Computed values

Formula & Symmetry & System & Theory & Result \\
\hline
Hf$_3$Sb$_2$ & R$\bar{3}$m, no. 166 & - & DFT (r2SCAN) & DOS within ~0.2 eV of E$_F$ 0.712 states/eV per atom \\
TiAlMo$_5$ & Fmm2, no. 42 & at 6 GPa & HSE12 & DOS within ~0.2 eV of E$_F$ 0.459 states/eV per atom \\
TiNb$_2$Si$_2$ & P4/mbm, no. 127 & -2.25% biaxial strain in the (001) plane, other dimensions held & DFT (LDA) & DOS within ~0.2 eV of E$_F$ 0.276 states/eV per atom \\
Ru$_2$NiAl & Fm$\bar{3}$m, no. 225 & +0.5% biaxial strain in the (001) plane & DFT (PBEsol) & DOS within ~0.2 eV of E$_F$ 1.138 states/eV per atom; mean carrier speed at the Fermi energy 2.757 10⁵ m/s; energy relative to the unstrained structure 0.400 meV atom⁻¹; avg. in-plane stress (+ = tension) 1.110 GPa \\